According to r2SCAN+rVV10, the band of the N-H stretch of NH bonded to Hf and Si (one mode per cell) at the reacting site after the step N-H* + HfCl4 → N-HfCl3* + HCl on Si(100)-(2×1) with 0.5 ML NH2 and 0.5 ML H (one of each on every dimer, NH2 all on one side of the row) (1.2 nm² cell) (remark: not checked against measurements; this method's intensities are noisy on Si and Ge, and weak ones by twofold or more; the product may have lower forms) has an infrared intensity (per cell, field normal to the surface) of 0.0 km/mol. According to r2SCAN+rVV10, the reaction Al(CH3)3(g) → Al(CH3)2* + CH3* (dissociative adsorption; Al(CH3)2 goes to the As atom and CH3 to the In atom) at two bonded surface atoms (bare In and bare As) on clean InAs(110) surface (1.57 nm² cell) (remark: not checked against measurements) has an adsorption energy before reaction (negative if bound) of -1.25 eV and a reaction energy (from the separated reactants to the product) of -1.05 eV. At the HSE06-D3(BJ)//r2SCAN+rVV10 level, the etch step *AlCl + *OH + HCl(g) → *AlCl-Cl + H2O(g) (HCl turning OH into H2O) on chlorinated α-Al2O3(0001), with 5.1 terminal Cl and 5.1 bridging OH per nm² (1.37 nm² cell) (remark: not checked against measurements) shows an activation barrier (from the adsorbed state) of 1.42 eV and a transition-state energy (relative to the separated reactants) of 1.21 eV. At the RPBE//rev-vdW-DF2 level, SiCl2N(C(CH3)(NCH3))(CH3)* → Me-amd* + SiCl2* on Si-terminated IrSi(011) (b < a < c) (Me-amd: N,N'-dimethylacetamidinate) shows an activation barrier from the adsorbed reactant of 0.98 eV. According to B3LYP-D4/C-PCM, the second intermediate in the aqueous cleavage of the Ge-Ge bond of Ge(GeH3)F2-GeH3 (a cluster model of germanium) by HF2⁻ (3 further explicit waters, etchant at 1 mol/L, associative path; at this point: with the bond broken and a new group on the center) has a Ge-Ge distance (bond to the leaving group) of 5.828 Å. According to PBEsol, a Pbcn-phase HfO2 supercell with 12.5 Al and 6.25 Ti substituents per 100 cation sites and 3.12 charge-compensating vacancies per 100 O sites (stress-free, one quasi-random Hf26Al4Ti2O62 cell) (remark: not checked against measurements) has a calculated band gap (counting any defect levels) of 3.23 eV. At the ωB97X-D3(BJ) level, the product complex of the gas-phase protolysis Nb((CH3)3CN)(N(CH3)2)3 + HCl → Nb((CH3)3CN)(N(CH3)2)2Cl + HN(CH3)2 (singlet) shows an entropy at 298 K and 1 bar relative to the separated reactants of -151.8 J/(mol K) and a total Hirshfeld charge on the first reactant's atoms of 0.21 e. According to detailed balance with unit sticking on RPBE//rev-vdW-DF2, Al(N(CH3)2)2Br adsorbed on a (110)-oriented, aluminum-terminated Al3Ti substrate (remark: the same calculation in rev-vdW-DF2 missed its lab check on binding energies) has a log10 of the desorption rate constant in s⁻¹ (200 °C) of 6.6, a log10 of the desorption rate constant in s⁻¹ (300 °C) of 8.9 and a log10 of the desorption rate constant in s⁻¹ (400 °C) of 10.5. At the LAK + Boltzmann transport with a constant mean free path level, K3Au5In (Imma) (r2SCAN structure, axes a < c < b) (remark: the same calculation in r2SCAN missed its lab check) shows an ordinary weak-field Hall coefficient at 295 K (negative if electron-like) (field along a) of -11.4 ×10⁻¹⁰ m³/C, an ordinary weak-field Hall coefficient at 295 K (negative if electron-like) (field along b) of -14.7 ×10⁻¹⁰ m³/C, an ordinary weak-field Hall coefficient at 295 K (negative if electron-like) (field along c) of -1.77 ×10⁻¹⁰ m³/C and an ordinary weak-field Hall coefficient at 295 K (negative if electron-like) (averaged over directions) of -9.30 ×10⁻¹⁰ m³/C. At the scalar-relativistic r2SCAN level, the isolated neutral Ga–Hf diatomic system (lowest electronic state found, positive if the Hf end is positive) shows a dipole moment (0.35 Å apart) of 0.11 D, a dipole moment (0.4 Å apart) of 2.16 D, a dipole moment (0.45 Å apart) of 2.24 D, a dipole moment (0.5 Å apart) of 2.44 D, a dipole moment (0.6 Å apart) of 3.10 D and a dipole moment (0.7 Å apart) of 4.06 D. According to LAK on r2SCAN geometries, an O atom (bonded to 1 In, 1 Ga and 1 Zn; 2.17 Å from the defect) at interstitial H (charge -1; as a hydroxyl; nearest metals Zn at 2.5 Å, Zn at 2.6 Å, Ga at 2.7 Å, Zn at 2.8 Å and Ga at 3.2 Å) in melt-quenched amorphous InGaZnO4 (quench rate 3 K/ps) (remark: such values missed their lab check; a learned potential made the glass; metals trap two of the electrons, and in HSE06 such forms are almost never as stable as charge +1; includes a lasting rearrangement of the glass) has a quadrupole coupling C_Q of ¹⁷O of 3.52 MHz. According to r2SCAN, polar orthorhombic (Pca21) Hf0.5Zr0.5O2 with N on 1.56% of the anion sites and F on 1.56% of the anion sites (stress-free, one quasi-random Hf16Zr16O62NF cell) (remark: not checked against measurements) has a Hill bulk modulus of 215 GPa and a Hill shear modulus of 111 GPa. At the r2SCAN-D4//ωB97X-D3(BJ) level, the gas-phase formation of ScCl2I and SiH2ClI from ScCl3 and SiH2I2 via ligand exchange (remark: not checked against measurements) shows an activation enthalpy at 298 K (from separated reactants, singlet path) of 7.9 kJ/mol. At the transition-state theory on rev-vdW-DF2//r2SCAN+rVV10 level, the reaction O-H* + HfCp2Cl2 → O-Hf(C5H5)2Cl* + HCl (HfCp2Cl2 = dichlorobis(cyclopentadienyl)hafnium) on a-Ta2O5 (4.7 OH/nm²) (1.27 nm² cell, gas at 10 Pa) (remark: this method missed its lab check on sticking probabilities; one patch of a glass that a learned potential made; the slab has a lower form; with estimated vibrations) shows a log10 of the net rate per site in s⁻¹, ignoring competing reactions (150 °C) of 3.9, a log10 of the net rate per site in s⁻¹, ignoring competing reactions (250 °C) of 3.1, a log10 of the net rate per site in s⁻¹, ignoring competing reactions (350 °C) of 2.2 and a log10 of the net rate per site in s⁻¹, ignoring competing reactions (450 °C) of 1.5. According to HSE06, substitutional Si on the W site in freestanding 2H-WSe2 monolayer (remark: such sites, shapes and spins missed their lab check) has a net spin moment (charge +1) of 1 μB, a distance from the Si atom to its nearest neighbour, Se (charge +1) of 2.34 Å, a Bader charge of the Si atom (charge +1) of 1.67 e, a distance from the Si atom to its nearest neighbour, Se (charge 0) of 2.36 Å, a Bader charge of the Si atom (charge 0) of 1.72 e and a net spin moment (charge -1) of 1 μB. According to RPBE on rescaled r2SCAN geometries, a free-standing wire, 1.57 nm across and running along [110], of Cu (Fm-3m, cubic) (43 atoms per repeat) has a density of states at the Fermi level of 0.294 states/(eV atom).